DFT results

According to r2SCAN + spin-orbit coupling, holes in the valence band of terbium oxide telluride (space group I4/mmm) has a Seebeck coefficient at 600 K (doping 1e+18 per cm³) of 702 μV/K, a Seebeck coefficient at 600 K (doping 1e+19 per cm³) of 504 μV/K, a Seebeck coefficient at 600 K (doping 1e+20 per cm³) of 307 μV/K and a Seebeck coefficient at 600 K (doping 1e+21 per cm³) of 122 μV/K.
At the r2SCAN + spin-orbit coupling level, holes in Ag2SiS3 (space group Cmc21) shows a Seebeck coefficient at 600 K (doping 1e+18 per cm³) of 633 μV/K, a Seebeck coefficient at 600 K (doping 1e+19 per cm³) of 435 μV/K, a Seebeck coefficient at 600 K (doping 1e+20 per cm³) of 240 μV/K and a Seebeck coefficient at 600 K (doping 1e+21 per cm³) of 89 μV/K.
According to HSE06 + spin-orbit coupling, holes in the valence band of ordered In₀.₁₂₅Ga₀.₈₇₅N (space group Cm) has a Seebeck coefficient at 600 K (doping 1e+18 per cm³) of 713 μV/K, a Seebeck coefficient at 600 K (doping 1e+19 per cm³) of 515 μV/K, a Seebeck coefficient at 600 K (doping 1e+20 per cm³) of 320 μV/K and a Seebeck coefficient at 600 K (doping 1e+21 per cm³) of 143 μV/K.
At the HSE06 + spin-orbit coupling level, CB electrons in rubidium tetrabromoaurate(III) (space group P2₁/c) shows a Seebeck coefficient at 600 K (doping 1e+18 per cm³) of -745 μV/K, a Seebeck coefficient at 600 K (doping 1e+19 per cm³) of -547 μV/K, a Seebeck coefficient at 600 K (doping 1e+20 per cm³) of -348 μV/K and a Seebeck coefficient at 600 K (doping 1e+21 per cm³) of -144 μV/K.
According to HSE06 + spin-orbit coupling, holes in the valence band of Sc₁₁Nb₃O₂₄ (space group P1) has a Seebeck coefficient at 600 K (doping 1e+18 per cm³) of 763 μV/K, a Seebeck coefficient at 600 K (doping 1e+19 per cm³) of 565 μV/K, a Seebeck coefficient at 600 K (doping 1e+20 per cm³) of 368 μV/K and a Seebeck coefficient at 600 K (doping 1e+21 per cm³) of 178 μV/K.
According to HSE06 + spin-orbit coupling, holes in the valence band of CaRu₂P₂ (space group I4/mmm) has a Seebeck coefficient at 600 K (doping 1e+18 per cm³) of -2 μV/K, a Seebeck coefficient at 600 K (doping 1e+19 per cm³) of -2 μV/K, a Seebeck coefficient at 600 K (doping 1e+20 per cm³) of -2 μV/K and a Seebeck coefficient at 600 K (doping 1e+21 per cm³) of -2 μV/K.
At the r2SCAN + spin-orbit coupling level, holes in the valence band of cobalt phosphosulphide (space group Pbca) (remark: The undoped crystal's own electrons and holes change the coefficient by 10 μV/K or more up to 10¹⁸ per cm³ at 900 K, and the second set's often at heavier doping and lower temperature too. Those values hang on the gap, and on giving electrons and holes the same relaxation time. r2SCAN usually makes a gap too narrow. HSE06 gives these bands a gap of 1.88 eV) shows a Seebeck coefficient at 600 K (doping 1e+18 per cm³) of 648 μV/K, a Seebeck coefficient at 600 K (doping 1e+19 per cm³) of 450 μV/K, a Seebeck coefficient at 600 K (doping 1e+20 per cm³) of 258 μV/K and a Seebeck coefficient at 600 K (doping 1e+21 per cm³) of 112 μV/K.
According to r2SCAN + spin-orbit coupling, holes in the valence band of La₄N₂S₃ (space group C2/m) has a Seebeck coefficient at 600 K (doping 1e+18 per cm³) of 714 μV/K, a Seebeck coefficient at 600 K (doping 1e+19 per cm³) of 516 μV/K, a Seebeck coefficient at 600 K (doping 1e+20 per cm³) of 322 μV/K and a Seebeck coefficient at 600 K (doping 1e+21 per cm³) of 152 μV/K.
According to r2SCAN + spin-orbit coupling, CB electrons in sodium hexafluoroarsenate(V) (space group Fm3̄m) has a Seebeck coefficient at 600 K (doping 1e+18 per cm³) of -567 μV/K, a Seebeck coefficient at 600 K (doping 1e+19 per cm³) of -370 μV/K, a Seebeck coefficient at 600 K (doping 1e+20 per cm³) of -184 μV/K and a Seebeck coefficient at 600 K (doping 1e+21 per cm³) of -54 μV/K.
According to r2SCAN + spin-orbit coupling, holes in the valence band of SrIn₂P₂ (space group P6₃/mmc) (remark: The undoped crystal's own electrons and holes change the coefficient by 10 μV/K or more up to 10¹⁸ per cm³ at 900 K, and the second set's often at heavier doping and lower temperature too. Those values hang on the gap, and on giving electrons and holes the same relaxation time. r2SCAN usually makes a gap too narrow. HSE06 gives these bands a gap of 1.03 eV) has a Seebeck coefficient at 600 K (doping 1e+18 per cm³) of 424 μV/K, a Seebeck coefficient at 600 K (doping 1e+19 per cm³) of 233 μV/K and a Seebeck coefficient at 600 K (doping 1e+20 per cm³) of 84 μV/K.
At the DFT-HSE06 level, electrons in Rb2KHoF6 (space group Fm-3m) shows a Seebeck coefficient at 600 K (doping 1e+18 per cm³) of -501 μV/K, a Seebeck coefficient at 600 K (doping 1e+19 per cm³) of -305 μV/K and a Seebeck coefficient at 600 K (doping 1e+20 per cm³) of -129 μV/K.
According to HSE06 + spin-orbit coupling, electrons in BaTiO3 (space group Amm2) has a Seebeck coefficient at 600 K (doping 1e+18 per cm³) of -655 μV/K, a Seebeck coefficient at 600 K (doping 1e+19 per cm³) of -459 μV/K, a Seebeck coefficient at 600 K (doping 1e+20 per cm³) of -278 μV/K and a Seebeck coefficient at 600 K (doping 1e+21 per cm³) of -151 μV/K.
At the HSE06 + spin-orbit coupling level, CB electrons in zinc(II) oxide (space group P6₃mc) shows a Seebeck coefficient at 600 K (doping 1e+19 per cm³) of -215 μV/K and a Seebeck coefficient at 600 K (doping 1e+20 per cm³) of -75 μV/K.
At the DFT-HSE06 level, CB electrons in fergusonite thulium orthoniobate shows a Seebeck coefficient at 600 K (doping 1e+18 per cm³) of -768 μV/K, a Seebeck coefficient at 600 K (doping 1e+19 per cm³) of -570 μV/K, a Seebeck coefficient at 600 K (doping 1e+20 per cm³) of -374 μV/K and a Seebeck coefficient at 600 K (doping 1e+21 per cm³) of -188 μV/K.
According to DFT-HSE06, holes in HoPtSb (space group F-43m) has a Seebeck coefficient at 600 K (doping 1e+18 per cm³) of 531 μV/K, a Seebeck coefficient at 600 K (doping 1e+19 per cm³) of 335 μV/K, a Seebeck coefficient at 600 K (doping 1e+20 per cm³) of 154 μV/K and a Seebeck coefficient at 600 K (doping 1e+21 per cm³) of 46 μV/K.
At the r2SCAN + spin-orbit coupling level, holes in AgBiCr2O8 (space group I-4) (remark: The undoped crystal's own electrons and holes change the coefficient by 10 μV/K or more up to 10¹⁹ per cm³ at 900 K, and the second set's often at heavier doping and lower temperature too. Those values hang on the gap, and on giving electrons and holes the same relaxation time. r2SCAN usually makes a gap too narrow. HSE06 gives these bands a gap of 2.28 eV; The holes are so heavy that they may hop rather than move in bands, which the calculation assumes) shows a Seebeck coefficient at 600 K (doping 1e+18 per cm³) of 826 μV/K, a Seebeck coefficient at 600 K (doping 1e+19 per cm³) of 628 μV/K, a Seebeck coefficient at 600 K (doping 1e+20 per cm³) of 429 μV/K and a Seebeck coefficient at 600 K (doping 1e+21 per cm³) of 232 μV/K.
According to r2SCAN + spin-orbit coupling, electrons in Ga2TaSbO8 (space group Cmmm) has a Seebeck coefficient at 600 K (doping 1e+18 per cm³) of -599 μV/K, a Seebeck coefficient at 600 K (doping 1e+19 per cm³) of -403 μV/K, a Seebeck coefficient at 600 K (doping 1e+20 per cm³) of -220 μV/K and a Seebeck coefficient at 600 K (doping 1e+21 per cm³) of -84 μV/K.
At the HSE06 + spin-orbit coupling level, holes in the valence band of palladium dinitrate (space group P2₁/c) shows a Seebeck coefficient at 600 K (doping 1e+18 per cm³) of 785 μV/K, a Seebeck coefficient at 600 K (doping 1e+19 per cm³) of 587 μV/K, a Seebeck coefficient at 600 K (doping 1e+20 per cm³) of 388 μV/K and a Seebeck coefficient at 600 K (doping 1e+21 per cm³) of 188 μV/K.
According to r2SCAN + spin-orbit coupling, CB electrons in Rb₂PtH₄ (space group P4₂/mnm) has a Seebeck coefficient at 600 K (doping 1e+18 per cm³) of -712 μV/K, a Seebeck coefficient at 600 K (doping 1e+19 per cm³) of -514 μV/K, a Seebeck coefficient at 600 K (doping 1e+20 per cm³) of -318 μV/K and a Seebeck coefficient at 600 K (doping 1e+21 per cm³) of -136 μV/K.
According to HSE06 + spin-orbit coupling, electrons in Ag2CdGeO4 (space group I-4) has a Seebeck coefficient at 600 K (doping 1e+18 per cm³) of -419 μV/K, a Seebeck coefficient at 600 K (doping 1e+19 per cm³) of -228 μV/K and a Seebeck coefficient at 600 K (doping 1e+20 per cm³) of -78 μV/K.
According to r2SCAN + spin-orbit coupling, CB electrons in CdSnAsP (space group Cc) (remark: The undoped crystal's own electrons and holes change the coefficient by 10 μV/K or more up to 10¹⁸ per cm³ at 900 K, and the second set's often at heavier doping and lower temperature too. Those values hang on the gap, and on giving electrons and holes the same relaxation time. r2SCAN usually makes a gap too narrow. HSE06 gives these bands a gap of 0.74 eV) has a Seebeck coefficient at 600 K (doping 1e+18 per cm³) of -206 μV/K and a Seebeck coefficient at 600 K (doping 1e+19 per cm³) of -82 μV/K.
According to r2SCAN + spin-orbit coupling, CB electrons in strontium zincate (space group P3₁21) has a Seebeck coefficient at 600 K (doping 1e+18 per cm³) of -460 μV/K, a Seebeck coefficient at 600 K (doping 1e+19 per cm³) of -265 μV/K and a Seebeck coefficient at 600 K (doping 1e+20 per cm³) of -101 μV/K.
At the r2SCAN + spin-orbit coupling level, CB electrons in AgPN₂ (space group I4̄2d) shows a Seebeck coefficient at 600 K (doping 1e+18 per cm³) of -489 μV/K, a Seebeck coefficient at 600 K (doping 1e+19 per cm³) of -294 μV/K and a Seebeck coefficient at 600 K (doping 1e+20 per cm³) of -122 μV/K.
According to HSE06 + spin-orbit coupling, CB electrons in C₆H₆N₄O₃Pb (space group P1̄) (remark: The electrons are so heavy that they may hop rather than move in bands, which the calculation assumes) has a Seebeck coefficient at 600 K (doping 1e+18 per cm³) of -760 μV/K, a Seebeck coefficient at 600 K (doping 1e+19 per cm³) of -561 μV/K, a Seebeck coefficient at 600 K (doping 1e+20 per cm³) of -362 μV/K and a Seebeck coefficient at 600 K (doping 1e+21 per cm³) of -152 μV/K.
At the r2SCAN + spin-orbit coupling level, holes in the valence band of Sr₂BiScO₆ (space group P2₁/c) shows a Seebeck coefficient at 600 K (doping 1e+18 per cm³) of 855 μV/K, a Seebeck coefficient at 600 K (doping 1e+19 per cm³) of 657 μV/K, a Seebeck coefficient at 600 K (doping 1e+20 per cm³) of 459 μV/K and a Seebeck coefficient at 600 K (doping 1e+21 per cm³) of 262 μV/K.
According to r2SCAN + spin-orbit coupling, electrons in MgHgS2 (space group P3m1) has a Seebeck coefficient at 600 K (doping 1e+18 per cm³) of -351 μV/K, a Seebeck coefficient at 600 K (doping 1e+19 per cm³) of -168 μV/K and a Seebeck coefficient at 600 K (doping 1e+20 per cm³) of -54 μV/K.
At the HSE06 + spin-orbit coupling level, CB electrons in Cs₂GeSe₄ (space group C2/m) shows a Seebeck coefficient at 600 K (doping 1e+18 per cm³) of -641 μV/K, a Seebeck coefficient at 600 K (doping 1e+19 per cm³) of -443 μV/K, a Seebeck coefficient at 600 K (doping 1e+20 per cm³) of -245 μV/K and a Seebeck coefficient at 600 K (doping 1e+21 per cm³) of -55 μV/K.
According to r2SCAN + spin-orbit coupling, electrons in CaC2 (space group I4/mmm) has a Seebeck coefficient at 600 K (doping 1e+18 per cm³) of -564 μV/K, a Seebeck coefficient at 600 K (doping 1e+19 per cm³) of -366 μV/K, a Seebeck coefficient at 600 K (doping 1e+20 per cm³) of -180 μV/K and a Seebeck coefficient at 600 K (doping 1e+21 per cm³) of -52 μV/K.
At the HSE06 + spin-orbit coupling level, holes in the valence band of bismuth sulphate (space group C2/c) shows a Seebeck coefficient at 600 K (doping 1e+18 per cm³) of 782 μV/K, a Seebeck coefficient at 600 K (doping 1e+19 per cm³) of 583 μV/K, a Seebeck coefficient at 600 K (doping 1e+20 per cm³) of 385 μV/K and a Seebeck coefficient at 600 K (doping 1e+21 per cm³) of 184 μV/K.
According to r2SCAN + spin-orbit coupling, holes in the valence band of LaAl₃(BO₃)₄ (space group R32) has a Seebeck coefficient at 600 K (doping 1e+18 per cm³) of 703 μV/K, a Seebeck coefficient at 600 K (doping 1e+19 per cm³) of 505 μV/K, a Seebeck coefficient at 600 K (doping 1e+20 per cm³) of 310 μV/K and a Seebeck coefficient at 600 K (doping 1e+21 per cm³) of 132 μV/K.
According to r2SCAN + spin-orbit coupling, holes in the valence band of YCuSnS₃ (space group P2₁/m) has a Seebeck coefficient at 600 K (doping 1e+18 per cm³) of 647 μV/K, a Seebeck coefficient at 600 K (doping 1e+19 per cm³) of 450 μV/K, a Seebeck coefficient at 600 K (doping 1e+20 per cm³) of 266 μV/K and a Seebeck coefficient at 600 K (doping 1e+21 per cm³) of 125 μV/K.
According to r2SCAN + spin-orbit coupling, holes in the valence band of Li₂ZnSnS₄ (space group Pc) has a Seebeck coefficient at 600 K (doping 1e+18 per cm³) of 696 μV/K, a Seebeck coefficient at 600 K (doping 1e+19 per cm³) of 498 μV/K, a Seebeck coefficient at 600 K (doping 1e+20 per cm³) of 306 μV/K and a Seebeck coefficient at 600 K (doping 1e+21 per cm³) of 137 μV/K.